Computed values

| Crystal | Symmetry | Case | Functional | d(B–P) at the defect (64-atom host supercell, 1 k-point) [Å] | Total spin magnetic moment [Bohr magnetons] |
|---|---|---|---|---|---|
| diamond-cubic Ge | Fd-3m, #227 | boron-phosphorus pair (B_Ge–P_Ge), at the measured lattice, charge 0, C3v symmetry | DFT (r2SCAN) | 2.076 | 0 |